Computed values

crystal, space group, case, theory, remark, ground-state q_Bader(O) [e], shift in the QTAIM atomic charge of O from its value in the defect-free crystal [e]
monoclinic HfO2, P21/c, "Sn on Hf's site next to a vacancy of O, charge -2, on the O site with 3 Hf at 2.04 to 2.14 Å, atom: O with 2 Hf at 1.98 to 2.08 Å and 1 Sn at 2.16 Å, 2.2 Å from the defect", r2SCAN, the vacancy's electrons may be shared out unevenly, -1.29, 0.00